lithium bromide (LiBr), atomically thin sheet by vdW-DF -> mean in-plane stiffness (2D Young's modulus) 10.74 N/m
tin(IV) oxide (SnO2), atomically thin sheet by CHGNet 0.3.0 (machine-learned potential) -> mean in-plane stiffness (2D Young's modulus) 93.02 N/m
SSeW, atomically thin sheet by PBEsol -> mean in-plane stiffness (2D Young's modulus) 137.1 N/m
WTe2, sheet by PBEsol -> mean in-plane stiffness (2D Young's modulus) 94.04 N/m
CuO2Sn, atomically thin sheet by MACE-MPA-0 (machine-learned potential) -> mean in-plane stiffness (2D Young's modulus) 46.63 N/m
InSe, sheet by PBEsol -> mean in-plane stiffness (2D Young's modulus) 24.43 N/m
CdI2, sheet by PET-OMAD-S (machine-learned potential) -> mean in-plane stiffness (2D Young's modulus) 21.50 N/m
WSTe, sheet by PBE -> mean in-plane stiffness (2D Young's modulus) 112.1 N/m